[SevenNet-0 (machine-learned potential)] monoclinic intermetallic HfTi2Zn2Al2 (C2/m): polycrystalline shear modulus in the Voigt-Reuss-Hill approximation = 23.62 GPa, aggregate Young's modulus Y (VRH) = 65.84 GPa, highest zone-center phonon frequency of the computed cell = 309.6 cm-1, energy relative to the Cmmm ordering = -4.055 meV atom⁻¹, ν (Hill average) = 0.394, aggregate compressional wave velocity VP = 4.505 km/s